With PET-OMat-S+D3(BJ) (machine-learned potential), we obtain for monoclinic AsTaBr₈ [P2/m, No. 10] a volume per atom of 29.8 Å³/atom.

With GW (G0W0@PBE), we obtain for trigonal Sc₃C₂F [P3̄m1, No. 164] a calculated smallest direct gap of 0.903 eV.

With PBE+U, we obtain for rhombohedral BaV₃O₆ [R3m, No. 160] a volume per atom of 11.5 Å³/atom.

With PBEsol, we obtain for monoclinic Sn₂GeSiO₈ [P2/m, No. 10] (+1.5% equibiaxial strain in (001)) a calculated smallest direct gap of 0.938 eV.

With PBE, we obtain for monoclinic Ge₃Si₅C₄ [Pm, No. 6] (+1.2% equibiaxial strain in (100)) a calculated bandgap of 0.00 eV.

Calculations on cubic MnS₂ [Pa3̄, No. 205] (spins antiparallel between neighbouring (001) planes) with PBEsol yield a total magnetic moment per atom of 0.00 μ_B/atom.

With PET-MAD-S 1.6 (machine-learned potential), we obtain for monoclinic Ag₂Cu₃InSn₂ [Pm, No. 6] (remark: without LO-TO splitting) an ω_max(Γ) of 198 cm-1.

Calculations on monoclinic BaTi₂O₅ [C2, No. 5] (-3.6% equibiaxial strain in (100)) with PBE0 yield a calculated smallest direct gap of 4.735 eV.

With BLYP, we obtain for tetragonal Cd₂ZnTe₃ [I4̄m2, No. 119] (at a pressure of 2 GPa) a calculated smallest direct gap of 0.560 eV.

Calculations on trigonal Zr₃SSe₅ [P3m1, No. 156] with GW (G0W0@PBE) yield a calculated smallest direct gap of 1.711 eV.

With EAM (force field), we obtain for TiMoCo6 [P4/mmm] a second-order elastic constant C44 of 94.51 GPa, an isotropic Poisson ratio (VRH) of 0.360, a longitudinal sound velocity v_l (polycrystalline) of 5.099 km s⁻¹, a polycrystalline transverse sound velocity of 2.387 km s⁻¹ and an elastic Debye temperature θ_D of 345.0 K.

Calculations on monoclinic Pb₅V₄SnO₁₅ [Cm, No. 8] with PBE+U yield a ΔH_f of -2.05 eV per atom.

Calculations on orthorhombic MnCoPd₃Pt₃ [Pmm2, No. 25] (strained +6.75% in shear between [010] and [100]) with PBE yield an average nearest-neighbor distance of 2.661 Å, a shortest Pd–neighbor distance in the first coordination shell of 2.661 Å and a d_max from Pd to its first coordination shell of 2.847 Å.

With vdW-DF-C09, we obtain for H12CuSiN2O6 [P-1] a largest local magnetic moment (spin contribution) of 0.559 μ_B.

With r²SCAN, we obtain for hexagonal WSSe [P6̄m2, No. 187] (ordered, space group P6̄m2, 7% unlike pairs) (remark: doubtful: it includes the strain energy of another functional's geometry) a total energy with respect to the P6̄m2 configuration with 0% unlike-atom pairs of -1.371 meV per atom.

With r²SCAN, we obtain for a nanosheet of ScGe₂SbS₅ (uniaxial strain of +1% parallel to the shortest primitive vector) (remark: doubtful) a VBM depth below vacuum of 6.61 eV.